Computed values

Formula	Case	Functional	Average bond distance of Be to its bonded neighbors [Å]
monoclinic P21/c HfO2 with 3.12% cation-site Be doping and 1.56% of O sites vacant for charge compensation	epitaxial constraint: polar phase (001), biaxial strain +2%, orientation of lowest energy for this phase, 1 SQS, Hf31BeO63	r2SCAN+rVV10	1.573